Q: What does r2SCAN+D3(BJ)-ATM give for Rb2AuCuSe2 (C2/m)?
A: The lowest zone-center optical phonon frequency (negative if imaginary) is 25.64 cm-1, the average ε_∞ is 4.540 and the zero-frequency electronic refractive index (directional average) is 2.131.

Task: estimate the GGA-PBEsol result for La2YFe3Si6 (C2/m) (+2.25% shear strain between [100] and [010]) (remark: without LO-TO splitting).
Answer: highest Γ-point phonon frequency 397 cm-1